At the DFT-HSE06 level, a K substitutional on Sc in cubic O3Sc2 (8a site, CN = 6 (O), d_avg = 2.12 Å) shows a distance between K and its nearest neighbor O in the +2 charge state of 2.45 Å, a displacement of K from the lattice site in charge state +2 of 0.07 Å, a distance between K and its nearest neighbor O in the +1 charge state of 2.45 Å, a displacement of K from the lattice site in charge state +1 of 0.05 Å, a distance between K and its nearest neighbor O in the 0 charge state of 2.45 Å and a displacement of K from the lattice site in charge state 0 of 0.09 Å. According to LAK on r2SCAN geometries, an H atom (neighbours Ga at 1.56 Å (which has 2 O); nearest O at 2.41 and 2.59 Å) at an O vacancy with one H 2.1 Å away (charge 0; as H on metal; the missing O was bonded to 3 Ga; the metals nearest to the vacant site are Ga at 1.1 Å, Ga at 1.8 Å, Ga at 3.0 Å, Ga at 3.5 Å and Ga at 3.7 Å) in amorphous-phase Ga2O3 (remark: not checked against measurements; a learned potential made the glass; this form is never the stable one in HSE06) has a ¹H isotropic hyperfine coupling constant of 303 MHz, a principal value of A(¹H) with the smallest magnitude of 300 MHz, a principal ¹H hyperfine coupling constant of intermediate magnitude of 304 MHz and a ¹H hyperfine coupling tensor principal component (largest in magnitude) of 306 MHz. At the rev-vdW-DF2 level, Ru(CO)2 adsorbed on Ru(0001) already carrying 11.8 O adatoms per square nanometre (in-plane cell area 1.02 nm²) (remark: this method missed its lab check on clean surfaces; a ligand is bound by another atom than usual) shows an adsorption energy relative to that on the clean surface (positive = destabilized) of 1.37 eV. At the rev-vdW-DF2//r2SCAN+rVV10 level, the etch step (*GeH)(*Si)2Si(OH) + H2O(g) + H2O(g) → (*Si)2Si(OH)2 + *GeH2 + H2O(g) (H2O breaking the Si-Ge dimer bond, with a second H2O as the proton's relay) on Si0.5Ge0.5(100), with OH on each dimer's Si and H on its Ge, on alternate sides of the row (at the Si that starts bonded to O at 1.66, Si at 2.35, Si at 2.36 and Ge at 2.47 Å, whose 2.47 Å bond breaks, 1.22 nm² cell) (remark: r2SCAN+rVV10 missed its lab check on barriers; one random arrangement of the alloy) shows an E_a (from the adsorbed state) of 1.08 eV, an E(TS) − E(separated reactants) of -0.20 eV and a reverse barrier from the adsorbed products of 1.05 eV. At the DFT-r2SCAN level, Co replacing Ti at the Ta-terminated WC-type TaN(0001)/C54 TiSi2(001) coincidence interface (substituting on the most compressed Ti site, one solute atom per 1.38 nm², matched at 7:19 surface cells, rotated by 4.2°, TaN strained by -1.2% and -1.8%, with a the shortest axis and c the longest) (remark: not checked against measurements; an idealized interface, with no sites tried inside the TaN; may depend strongly on the coverage; the host has moments that may be an artifact) shows an energy change on moving the solute from a substitutional site in bulk TiSi2 to the segregation site of -0.35 eV. According to r2SCAN with a full core hole, an O atom (neighbours Ga at 1.82 Å (which has 4 O), In at 2.23 Å (5 O), In at 2.24 Å (5 O)) in amorphous indium-gallium oxide (3:1 In:Ga) (pristine structure from quench run 3, 1 eV line broadening, absolute energy scale set by the measured peak of ZnO) (remark: such values missed their lab check; a learned potential made the glass) has a photon energy at which the O K-edge absorption cross section first reaches 0.25 Mb of 531.57 eV, a center of gravity of the O K-edge absorption from 528 to 548 eV of 538.06 eV, a position of the 1st of 3 absorption peaks at the O K edge of 534.0 eV, an absorption peak position E_peak at the O K edge (peak 2 of 3) of 536.9 eV and an O K-edge XAS peak energy E_peak (3rd of 3) of 542.4 eV. At the ωB97M-V/SMD//B3LYP-D4 level, the intermediate in the aqueous cleavage of the Si-O bond of Si(CH3)(OH)2-OSi(OH)3 (a cluster model of a low-k organosilicate) by HF with H3PO4 (3 further explicit waters, etchant at 1 mol/L, its parts already together, associative path; at this point: adduct) shows a Si–O(leaving group) Wiberg bond index of 0.48, a partial charge on the central Si from IAO population analysis of 1.83 e, an IAO charge on the leaving O of -1.01 e and a Si–F Wiberg index for the newly created bond of 0.47. According to ωB97X-D3(BJ), the homogeneous gas-phase protolytic reaction between RuO(NH2)2F2 and NH3 producing RuO(NH2)3F and HF has a length of the new ruthenium–nitrogen bond in the first reaction product of 1.88 Å, a Mayer bond order between the newly bonded Ru and N atoms in the first product of 1.07, a q_Hirshfeld(Ru) in product 1 of 0.82 e, a newly formed H–F bond distance in product 2 of 0.93 Å and a Mayer's bond order for the new hydrogen-fluorine bond in the second-listed product of 0.97. At the DFT-HSE06 level, the N self-interstitial next to a B substitutional on Al in AlN (charge +1, spin 1, about Cs symmetry, nucleus: Al with 4 N at 1.84 to 1.89 Å, 2.66 Å from the atom with the most spin, mean of 2 alike) (remark: the ground state is unsure; the isotropic part lacks core polarization) shows an isotropic component of the aluminum-27 hyperfine interaction of 24.9 MHz and a ²⁷Al dipolar hyperfine coupling b (A_∥ = a_iso + 2b) of 4.35 MHz. According to HSE06 on r2SCAN geometries, a Ga atom (neighbours O at 1.82, 1.83 and 1.87 Å; H at 1.65 Å; nearest metal Ga at 3.07 Å; 1.65 Å from the defect) at interstitial H (charge -1; as H on metal; nearest metals Ga at 1.7 Å, In at 2.1 Å, Zn at 3.5 Å, Ga at 3.6 Å and Ga at 3.8 Å) in amorphous mixed oxide of indium, gallium and zinc in the atomic proportions 1:2:1 (remark: such values missed their lab check; a learned potential made the glass; usually not the lowest form at this charge; includes a lasting rearrangement of the glass) has a gallium-71 quadrupolar coupling C_Q of 4.1 MHz and a quadrupolar asymmetry of 0.43. According to transition-state theory on HSE06-D3(BJ)//r2SCAN+rVV10, the reaction O-H* + AlMe2(OiPr) → O-AlMe(OiPr)* + CH4 (first ligand exchange) on anatase TiO2(001) surface hydroxylated with 4.7 singly coordinated (terminal) OH per nm² (A = 1.28 nm² per surface cell) (remark: r2SCAN+rVV10 missed its lab check on barriers; a barrierless path may exist) has a lg(k/s⁻¹), adsorbed state → TS, at 100 °C of 3.6, a lg(k/s⁻¹), adsorbed state → TS, at 200 °C of 5.5, a lg(k/s⁻¹), adsorbed state → TS, at 300 °C of 6.7 and a lg(k/s⁻¹), adsorbed state → TS, at 400 °C of 7.6. According to optB88-vdW//rev-vdW-DF2, Ni–ligand bond scission in Ni(CH3CH(CH3)NCHCHNC(CH3)CH3)* forming Ni* and CH3CH(CH3)NCHCHNC(CH3)CH3* on Ni2Al3(10-11) with Al termination (remark: the same calculation in rev-vdW-DF2 missed its lab check) has an energy barrier for the surface reaction from the adsorbed initial state of 0.47 eV.